Calculated properties

HfBr<sub>4</sub>/Si(100)-(2×1)-H (one H bonded to each dimer atom), coverage 0.85 per nm², intact
functional: r2SCAN+rVV10
deformation energy of the substrate: 0.02 eV
ΔE<sub>def</sub> of the adsorbate: 0.11 eV
E<sub>int</sub> between the deformed adsorbate and surface: -0.59 eV
non-local van der Waals contribution to the adsorption energy: -0.40 eV
zero-point energy change upon adsorption (ΔZPE): 0.01 eV
maximum harmonic frequency of the adsorbate: 269 1/cm

ZrCp(NMe2)3 adsorbed on amorphous Al2O3 with 7.2 OH per nm², coverage 0.45 per nm², intact
functional: r2SCAN+rVV10
remark: one small patch, and a learned potential made the glass; the surface is metastable, as it has a lower form; at best metastable, as a reacted form is lower in r2SCAN+rVV10; a bond of the surface opens
deformation energy of the substrate: 1.20 eV
ΔE<sub>def</sub> of the adsorbate: 1.15 eV
E<sub>int</sub> between the deformed adsorbate and surface: -3.96 eV
non-local van der Waals contribution to the adsorption energy: -0.78 eV